{"compound": "the gas-phase dissociation IrH(chd)⁺ → IrH + chd⁺", "system": "chd: 1,3-cyclohexadiene", "method": "ωB97M-V//ωB97X-D3(BJ)", "remark": "not checked against measurements", "dissociation energy (T = 0 K) [eV]": 3.25}
{"compound": "dissociation of gas-phase MnI(CO)2⁺ into Mn(CO)2⁺ and I", "method": "ωB97M-V//ωB97X-D3(BJ)", "remark": "not checked against measurements", "dissociation energy (T = 0 K) [eV]": 2.47}
{"compound": "dissociation of AlH2I⁻ into AlHI and H⁻ in the gas phase", "method": "ωB97M-V//ωB97X-D3(BJ)", "remark": "not checked against measurements", "dissociation energy (T = 0 K) [eV]": 3.55}
{"compound": "gas-phase dissociation PhOMe⁻ (in loosely held pieces) → C7H7O (SMILES [CH2]Oc1ccccc1) + H⁻", "system": "parent molecule: anisole", "method": "ωB97M-V//ωB97X-D3(BJ)", "remark": "not checked against measurements; the ion is at best metastable", "dissociation energy (T = 0 K) [eV]": 2.93}
{"compound": "the gas-phase dissociation thd⁻ → (CH3)3CCCHC(O)C(CH3)3 + O⁻", "system": "parent molecule: the neutral radical of the 2,2,6,6-tetramethyl-3,5-heptanedionato ligand", "method": "ωB97M-V//ωB97X-D3(BJ)", "remark": "not checked against measurements", "dissociation energy (T = 0 K) [eV]": 6.75}
{"compound": "the gas-phase dissociation RuCpCl(CO)2⁻ → RuCl(CO)2 + Cp⁻", "method": "ωB97M-V//ωB97X-D3(BJ)", "remark": "not checked against measurements", "dissociation energy (T = 0 K) [eV]": 2.80}
{"compound": "gas-phase dissociation SnCl3(OiPr)⁺ → SnCl3 + OiPr⁺ (rearranged)", "method": "ωB97M-V//ωB97X-D3(BJ)", "remark": "not checked against measurements; the ion is at best metastable", "dissociation energy (T = 0 K) [eV]": -0.92}
{"compound": "dissociation of Mo(O)HCl⁻ into MoOCl and H⁻ in the gas phase", "method": "ωB97M-V//ωB97X-D3(BJ)", "remark": "not checked against measurements", "dissociation energy (T = 0 K) [eV]": 3.97}